{"formula": "In3NAs2", "sg": "P3m1", "case": "(11-20) surface, 8.0 Å film", "xc": "DFT (LDA)", "average nearest-neighbor distance [Å]": 2.346, "slab thickness d between the centres of the outermost atoms [Å]": 7.079, "closest atom–atom distance [Å]": 2.065}
{"formula": "zirconium carbide (ZrC)", "case": "film with its surfaces parallel to the (001) planes, about 9 Å thick, with molybdenum in place of the outermost zirconium", "xc": "revPBE", "DOS near EF (about ±0.2 eV) [states/eV per atom]": 0.547}
{"formula": "monoclinic molybdenum rhenium sulfide (MoReS4)", "sg": "C2/m, monoclinic", "case": "atomically thin sheet, 1L", "xc": "r²SCAN+rVV10", "DOS near EF (about ±0.2 eV) [states/eV per atom]": 0.535}
{"formula": "monoclinic Ge2Sn3SiN8", "sg": "Cm, monoclinic", "xc": "PET-OMat-S (machine-learned potential)", "bulk elastic modulus [GPa]": 181}
{"formula": "ferroelectric LiTaO3", "case": "neutral Li on the Ta site, supercell size: 40 atoms, reference: pure elements", "xc": "PET-OMat-S+D3(BJ) (machine-learned potential)", "formation energy E_f [eV]": 12.47}
{"formula": "tetragonal lanthanum iridium silicide (LaIrSi3)", "sg": "I4mm, tetragonal", "case": "Al at the Si position (5-fold site), 16.7% Al doping", "xc": "DFT-r2SCAN", "DOS near EF (about ±0.4 eV) [states/eV per atom]": 0.299}
{"formula": "tetragonal GeSc2Te4(100) surface", "sg": "I-4m2, tetragonal", "case": "8.7 Å thick film", "xc": "DFT (LDA)", "E_surf [J/m2]": 0.42}
{"formula": "tetragonal SnSi4Ge5", "sg": "I-4m2, tetragonal", "case": "B at the Si position (site 1 of 2), 1-in-12 replacement", "xc": "DFT-PBE", "calculated gap between the highest occupied and lowest unoccupied levels [eV]": 0.000}